{"compound": "CaSc2O4", "space_group": "Cmcm", "method": "PBEsol", "θ_D^el [K]": 684.4}
{"compound": "GeSi3O8", "space_group": "Pmmm", "method": "r2SCAN", "θ_D^el [K]": 1062}
{"compound": "Hf2Nb2CN2", "space_group": "Imm2", "method": "HSE06", "θ_D^el [K]": 525.3}
{"compound": "Zr2RuRh", "space_group": "Fm-3m", "method": "PBEsol", "θ_D^el [K]": 281.9}
{"compound": "FeGa", "space_group": "Pm-3m", "method": "LDA", "θ_D^el [K]": 488.6}
{"compound": "In8P3As4Sb", "space_group": "Pm", "method": "PET-OMAD-S (machine-learned potential)", "θ_D^el [K]": 239.1}
{"compound": "RaSrF2", "space_group": "R-3m", "method": "HSE06", "θ_D^el [K]": 188.5}
{"compound": "Cu3Au3Ga2", "space_group": "Fmmm", "method": "PET-OMAD-S (machine-learned potential)", "θ_D^el [K]": 188.9}
{"compound": "CsVOBr4", "space_group": "C2", "method": "PET-OMAD-S (machine-learned potential)", "θ_D^el [K]": 105.6}
{"compound": "Sc4P3S", "space_group": "Cmmm", "method": "HSE06", "θ_D^el [K]": 583.6}
{"compound": "Ti6N", "space_group": "Cmmm", "method": "HSE12", "θ_D^el [K]": 634.0}
{"compound": "CaCuTeF", "space_group": "P4/nmm", "method": "PBEsol", "θ_D^el [K]": 220.0}